Computed values

TaV2W2 (R-3m); r2SCAN meta-GGA; plasma frequency 5.39 eV; rms Fermi velocity 4.00 ×10⁵ m/s; resistivity times mean free path 7.68 ×10⁻¹⁶ Ω m²; lowest plasma frequency 5.38 eV; highest plasma frequency 5.41 eV; resistivity times mean free path along best axis 7.65 ×10⁻¹⁶ Ω m²
SrBi3 (Immm); r²SCAN+rVV10; plasma frequency 5.29 eV; rms Fermi velocity 8.46 ×10⁵ m/s; resistivity times mean free path 15.9 ×10⁻¹⁶ Ω m²; lowest plasma frequency 3.29 eV; highest plasma frequency 6.67 eV; resistivity times mean free path along best axis 10.1 ×10⁻¹⁶ Ω m²
Mg2Pt3Ga2 (R-3m); r2SCAN meta-GGA; plasma frequency 5.52 eV; rms Fermi velocity 9.87 ×10⁵ m/s; resistivity times mean free path 16.6 ×10⁻¹⁶ Ω m²; lowest plasma frequency 1.81 eV; highest plasma frequency 6.64 eV; resistivity times mean free path along best axis 11.5 ×10⁻¹⁶ Ω m²
In2Ga5Al (P-1); r2SCAN meta-GGA; plasma frequency 8.25 eV; rms Fermi velocity 12.7 ×10⁵ m/s; resistivity times mean free path 9.65 ×10⁻¹⁶ Ω m²; lowest plasma frequency 7.56 eV; highest plasma frequency 9.19 eV; resistivity times mean free path along best axis 8.09 ×10⁻¹⁶ Ω m²
TiTaCAs (P-6m2); r2SCAN meta-GGA; plasma frequency 2.41 eV; rms Fermi velocity 3.84 ×10⁵ m/s; resistivity times mean free path 38.2 ×10⁻¹⁶ Ω m²; lowest plasma frequency 2.26 eV; highest plasma frequency 2.49 eV; resistivity times mean free path along best axis 35.5 ×10⁻¹⁶ Ω m²
CoNi2PdN (P4/mmm); r2SCAN meta-GGA; plasma frequency 3.63 eV; rms Fermi velocity 2.60 ×10⁵ m/s; resistivity times mean free path 11.5 ×10⁻¹⁶ Ω m²; lowest plasma frequency 3.53 eV; highest plasma frequency 3.68 eV; resistivity times mean free path along best axis 11.3 ×10⁻¹⁶ Ω m²
Hf4ZrC5 (I4/m); r2SCAN meta-GGA; plasma frequency 3.48 eV; rms Fermi velocity 7.02 ×10⁵ m/s; resistivity times mean free path 30.0 ×10⁻¹⁶ Ω m²; lowest plasma frequency 3.44 eV; highest plasma frequency 3.55 eV; resistivity times mean free path along best axis 28.9 ×10⁻¹⁶ Ω m²
Rh2SnAs (Pmn21); r2SCAN meta-GGA; plasma frequency 3.35 eV; rms Fermi velocity 6.31 ×10⁵ m/s; resistivity times mean free path 28.6 ×10⁻¹⁶ Ω m²; lowest plasma frequency 2.15 eV; highest plasma frequency 4.63 eV; resistivity times mean free path along best axis 15.6 ×10⁻¹⁶ Ω m²
Ti4GaC3 (P63/mmc); r2SCAN meta-GGA; plasma frequency 3.13 eV; rms Fermi velocity 4.58 ×10⁵ m/s; resistivity times mean free path 23.3 ×10⁻¹⁶ Ω m²; lowest plasma frequency 1.64 eV; highest plasma frequency 3.66 eV; resistivity times mean free path along best axis 17.2 ×10⁻¹⁶ Ω m²
Y3Pt2Zn3 (P-62m); r2SCAN meta-GGA; plasma frequency 3.73 eV; rms Fermi velocity 4.32 ×10⁵ m/s; resistivity times mean free path 17.4 ×10⁻¹⁶ Ω m²; lowest plasma frequency 3.06 eV; highest plasma frequency 4.80 eV; resistivity times mean free path along best axis 10.0 ×10⁻¹⁶ Ω m²
HfTi2Ni (P4/mmm); r2SCAN meta-GGA; plasma frequency 3.55 eV; rms Fermi velocity 2.88 ×10⁵ m/s; resistivity times mean free path 12.1 ×10⁻¹⁶ Ω m²; lowest plasma frequency 3.14 eV; highest plasma frequency 3.74 eV; resistivity times mean free path along best axis 11.6 ×10⁻¹⁶ Ω m²
BaYSn3 (Cmcm); r2SCAN meta-GGA; plasma frequency 2.61 eV; rms Fermi velocity 4.37 ×10⁵ m/s; resistivity times mean free path 34.4 ×10⁻¹⁶ Ω m²; lowest plasma frequency 1.92 eV; highest plasma frequency 3.35 eV; resistivity times mean free path along best axis 21.6 ×10⁻¹⁶ Ω m²
Ba6Mg2In (Fmmm); r2SCAN meta-GGA; plasma frequency 2.29 eV; rms Fermi velocity 3.39 ×10⁵ m/s; resistivity times mean free path 33.6 ×10⁻¹⁶ Ω m²; lowest plasma frequency 1.93 eV; highest plasma frequency 2.56 eV; resistivity times mean free path along best axis 26.7 ×10⁻¹⁶ Ω m²
HfPS (Immm); r2SCAN meta-GGA; plasma frequency 1.86 eV; rms Fermi velocity 4.05 ×10⁵ m/s; resistivity times mean free path 63.0 ×10⁻¹⁶ Ω m²; lowest plasma frequency 0.82 eV; highest plasma frequency 2.95 eV; resistivity times mean free path along best axis 26.7 ×10⁻¹⁶ Ω m²
rock-salt YSb (Fm-3m); r²SCAN+rVV10; plasma frequency 2.24 eV; rms Fermi velocity 7.21 ×10⁵ m/s; resistivity times mean free path 71.7 ×10⁻¹⁶ Ω m²
Y2FeZn (P4/mmm); r2SCAN meta-GGA; plasma frequency 4.02 eV; rms Fermi velocity 3.72 ×10⁵ m/s; resistivity times mean free path 13.6 ×10⁻¹⁶ Ω m²; lowest plasma frequency 3.86 eV; highest plasma frequency 4.10 eV; resistivity times mean free path along best axis 12.9 ×10⁻¹⁶ Ω m²
Ti4Zn3Ga (Pmmm); r2SCAN meta-GGA; plasma frequency 4.01 eV; rms Fermi velocity 4.60 ×10⁵ m/s; resistivity times mean free path 14.7 ×10⁻¹⁶ Ω m²; lowest plasma frequency 2.94 eV; highest plasma frequency 4.67 eV; resistivity times mean free path along best axis 11.0 ×10⁻¹⁶ Ω m²
Sr2Rh3CuAs4 (P-4m2); r2SCAN meta-GGA; plasma frequency 4.26 eV; rms Fermi velocity 4.92 ×10⁵ m/s; resistivity times mean free path 14.1 ×10⁻¹⁶ Ω m²; lowest plasma frequency 2.80 eV; highest plasma frequency 4.82 eV; resistivity times mean free path along best axis 11.1 ×10⁻¹⁶ Ω m²
Sr2LaAu2 (P4/mbm); r2SCAN meta-GGA; plasma frequency 2.54 eV; rms Fermi velocity 2.92 ×10⁵ m/s; resistivity times mean free path 25.4 ×10⁻¹⁶ Ω m²; lowest plasma frequency 2.53 eV; highest plasma frequency 2.55 eV; resistivity times mean free path along best axis 25.0 ×10⁻¹⁶ Ω m²
Ru6AlSi5 (Immm); r2SCAN meta-GGA; plasma frequency 5.82 eV; rms Fermi velocity 10.4 ×10⁵ m/s; resistivity times mean free path 15.5 ×10⁻¹⁶ Ω m²; lowest plasma frequency 5.69 eV; highest plasma frequency 5.89 eV; resistivity times mean free path along best axis 15.2 ×10⁻¹⁶ Ω m²
CaNiGeH (P4/nmm); r2SCAN meta-GGA; plasma frequency 4.32 eV; rms Fermi velocity 5.88 ×10⁵ m/s; resistivity times mean free path 15.6 ×10⁻¹⁶ Ω m²; lowest plasma frequency 1.27 eV; highest plasma frequency 5.22 eV; resistivity times mean free path along best axis 10.8 ×10⁻¹⁶ Ω m²
BiTeS (C2/m); r²SCAN+rVV10; plasma frequency 0.78 eV; rms Fermi velocity 4.19 ×10⁵ m/s; resistivity times mean free path 384 ×10⁻¹⁶ Ω m²; lowest plasma frequency 0.32 eV; highest plasma frequency 1.19 eV; resistivity times mean free path along best axis 193 ×10⁻¹⁶ Ω m²
ZrTa4Nb5 (P4/mmm); r2SCAN meta-GGA; plasma frequency 6.44 eV; rms Fermi velocity 4.54 ×10⁵ m/s; resistivity times mean free path 5.80 ×10⁻¹⁶ Ω m²; lowest plasma frequency 4.54 eV; highest plasma frequency 7.20 eV; resistivity times mean free path along best axis 4.61 ×10⁻¹⁶ Ω m²
W3CoB4 (Pmm2); r2SCAN meta-GGA; plasma frequency 4.11 eV; rms Fermi velocity 4.24 ×10⁵ m/s; resistivity times mean free path 13.2 ×10⁻¹⁶ Ω m²; lowest plasma frequency 2.97 eV; highest plasma frequency 5.36 eV; resistivity times mean free path along best axis 7.87 ×10⁻¹⁶ Ω m²
LaY5Al4 (P4/mmm); r2SCAN meta-GGA; plasma frequency 2.73 eV; rms Fermi velocity 3.76 ×10⁵ m/s; resistivity times mean free path 27.0 ×10⁻¹⁶ Ω m²; lowest plasma frequency 1.97 eV; highest plasma frequency 3.04 eV; resistivity times mean free path along best axis 22.0 ×10⁻¹⁶ Ω m²
Sc4IrPt2 (R-3m); r2SCAN meta-GGA; plasma frequency 3.71 eV; rms Fermi velocity 5.29 ×10⁵ m/s; resistivity times mean free path 19.3 ×10⁻¹⁶ Ω m²; lowest plasma frequency 3.54 eV; highest plasma frequency 3.79 eV; resistivity times mean free path along best axis 18.3 ×10⁻¹⁶ Ω m²
Ag2Au4In3 (C2/m); r2SCAN meta-GGA; plasma frequency 6.40 eV; rms Fermi velocity 10.8 ×10⁵ m/s; resistivity times mean free path 13.7 ×10⁻¹⁶ Ω m²; lowest plasma frequency 5.97 eV; highest plasma frequency 7.14 eV; resistivity times mean free path along best axis 11.2 ×10⁻¹⁶ Ω m²
Pd5PtCu6 (C2/m); r2SCAN meta-GGA; plasma frequency 6.08 eV; rms Fermi velocity 6.46 ×10⁵ m/s; resistivity times mean free path 9.35 ×10⁻¹⁶ Ω m²; lowest plasma frequency 5.32 eV; highest plasma frequency 6.45 eV; resistivity times mean free path along best axis 8.05 ×10⁻¹⁶ Ω m²
niobium(II) sulfide (Pnma); r2SCAN meta-GGA; plasma frequency 3.91 eV; rms Fermi velocity 3.79 ×10⁵ m/s; resistivity times mean free path 13.5 ×10⁻¹⁶ Ω m²; lowest plasma frequency 3.16 eV; highest plasma frequency 5.07 eV; resistivity times mean free path along best axis 8.74 ×10⁻¹⁶ Ω m²
Mg3GaAl (Immm); r2SCAN meta-GGA; plasma frequency 5.22 eV; rms Fermi velocity 7.98 ×10⁵ m/s; resistivity times mean free path 15.4 ×10⁻¹⁶ Ω m²; lowest plasma frequency 4.25 eV; highest plasma frequency 5.87 eV; resistivity times mean free path along best axis 13.3 ×10⁻¹⁶ Ω m²
TbRh3B (Pm-3m); r2SCAN meta-GGA; plasma frequency 3.62 eV; rms Fermi velocity 3.48 ×10⁵ m/s; resistivity times mean free path 15.0 ×10⁻¹⁶ Ω m²; spin polarisation of current -28 %
YSc2Zn (Immm); r2SCAN meta-GGA; plasma frequency 2.69 eV; rms Fermi velocity 2.54 ×10⁵ m/s; resistivity times mean free path 18.4 ×10⁻¹⁶ Ω m²; lowest plasma frequency 2.29 eV; highest plasma frequency 3.06 eV; resistivity times mean free path along best axis 15.9 ×10⁻¹⁶ Ω m²